First-principles data

Y₂AlTeSeBr₃Cl₂ (C2, monoclinic) / r²SCAN / density 3.53 g/cm³ / energy above competing phases 11 meV/atom / cohesive energy 4.24 eV/atom
MgGeSe₃ (C2/m, monoclinic) / r²SCAN / shear modulus 22 GPa / Young's modulus 56 GPa
Mg₄FeS₅ (R-3m, rhombohedral) / HSE / theoretical band gap 3.04 eV
(111)-oriented Ba₃GaO₅ surface (I4/mcm, tetragonal) / r²SCAN / surface energy 0.49 J/m2
YTiO3 (P1) / r²SCAN+U / density 4.72 g/cm³ / energy above competing phases 100 meV/atom
Pb2Rh2O7 (Fd-3m) / r²SCAN / theoretical band gap 0.62 eV
VWMo (P3m1, trigonal) / r²SCAN / density 12.28 g/cm³ / cohesive energy 6.20 eV/atom / states at Fermi level 0.487 per eV per atom
Cu₃MoO₆ (P1, triclinic) / Boltzmann equation in r²SCAN+U / share of the lattice thermal conductivity that is tunnelling between modes in r2SCAN+U at 300 K 19 % / mean width of the phonons, as a share of their frequency, in r2SCAN+U at 300 K 4.5 %
Y₄RhAl₁₂ (Im-3m, cubic) / linear response in r²SCAN / electron-phonon coupling λ 0.22
MnCl₂ (Fd-3m, cubic), temperature: 300 / Boltzmann equation in r²SCAN+U+rVV10 / mean width of the phonons, as a share of their frequency, at 300 K by the Boltzmann equation in r2SCAN+U 3.30 % / share of the lattice thermal conductivity that is tunnelling between modes at 300 K by the Boltzmann equation in r2SCAN+U 9.00 %
La₄Al₃ (I4/mmm, tetragonal) / r²SCAN / ratio of the second-greatest to the greatest of the three principal plasma energies 0.99 / share of sunlight that a flat surface absorbs 37 % / transmittance of daylight through a film 10 nm thick 18 % / plasmonic quality −ε1/ε2 at 350 nm 0.68 / reflectance at 350 nm 58 % / contrast of the reflectance between polarisations at 350 nm 3 points
Cs₂RbHf₃Ge₃SbO₁₆ (Cm, monoclinic), gap: HSE06, wavelength: 589, thickness: 500 / r²SCAN with independent particles and HSE06's gap / spread of the onset of absorption between polarisations 0.03 eV / absorption coefficient at 589 nm 0.00 per μm / limiting solar efficiency of a film 500 nm thick 0.0 % / electronic permittivity by independent particles 2.62 / Abbe number 47.0
Sc₂BO (Cmcm, orthorhombic) / r²SCAN / shear modulus 115 GPa / Young's modulus 277 GPa
LaBiHf₂O₇ (Cc, monoclinic) / r²SCAN / energy of formation -3.25 eV/atom
Os₂TaAl (Fm-3m, cubic) / Meep, on r²SCAN / contrast of the mask's dense lines 92.3 % / mask's difference in best focus between two pitches 7.4 nm
CdAs₂ (I4₁22, tetragonal), temperature: 300, grain: 50 / Boltzmann equation in PET-MAD, on a structure that the potential relaxed and DFT didn't / mean lattice thermal conductivity in grains of 50 nm at 300 K by the Boltzmann equation in a learned potential 1.69 W/(m K)
AgZn₂InTe₄ (I-4, tetragonal) / HSE / theoretical band gap 1.34 eV
KBO₂ (R-3c, rhombohedral) / r²SCAN / shear modulus 15 GPa / Young's modulus 41 GPa
Fe₆GeTe₆S₂ (C222, orthorhombic) / r²SCAN / energy of formation -0.21 eV/atom
NbVO₅ (Cm, monoclinic) / r²SCAN / electronic permittivity by r2SCAN 5.14
ScZr3N4 (Pm-3m), spin-orbit: if heavy / phonons alone in r²SCAN, at 300 K / phonon-limited resistivity at 300 K in r2SCAN, with any correction for spin-orbit coupling 12.72 μΩ cm / mean free path of electrons at 300 K in r2SCAN, with any correction for spin-orbit coupling 6.7 nm
Sn2TeI2 (R-3m) / r²SCAN / electronic permittivity by r2SCAN 11.43
ordered Mg₀.₁₂₅Zn₀.₈₇₅O (F-43m, cubic) / r²SCAN / theoretical band gap 1.42 eV
HfTaC₂ (Fd-3m, cubic) / r²SCAN / net moment 0.00 μB/atom
Ba₉Cd₄Sb₈Te (Pbam, orthorhombic) / HSE / theoretical least direct gap 0.50 eV
Sr₂AlIrSbO₃ (P4/nmm, tetragonal) / r²SCAN / volume 16.1 Å³/atom
zircon-type NbBO₄, temperature: 300 / Boltzmann equation in the hybrid HSE06 / mean lattice thermal conductivity at 300 K by the Boltzmann equation in HSE06 40.60 W/(m K) / lattice thermal conductivity in its worst direction at 300 K by the Boltzmann equation in HSE06 36.04 W/(m K) / ratio of the best direction's lattice thermal conductivity to the worst's at 300 K by the Boltzmann equation in HSE06 1.38 / mean width of the phonons, as a share of their frequency, at 300 K by the Boltzmann equation in HSE06 0.62 % / share of the lattice thermal conductivity that is tunnelling between modes at 300 K by the Boltzmann equation in HSE06 1.27 %
SrCuBSe₃ (P2₁, monoclinic) / HSE / net moment 0.00 μB/atom
ScS (P63/mmc), (20-21) surface / r²SCAN / work function 3.61 eV
Sn₂AsTe (R-3m, rhombohedral) / r²SCAN+rVV10 / plasma frequency along a 6.67 eV / plasma frequency along b 6.67 eV / plasma frequency along c 5.87 eV / highest plasma frequency of any direction 6.67 eV
Li₄LuSc₃C₂O₄ (C2/m, monoclinic) / r²SCAN / electronic permittivity 7.99 / lowest optical vibration at Γ 118 cm⁻¹ / highest vibration at Γ, with the longitudinal shift 705 cm⁻¹ / lowest polar vibration 144 cm⁻¹ / static birefringence 3.53
dolomite-type BaTi(BO₃)₂ / r²SCAN / energy of formation -3.05 eV/atom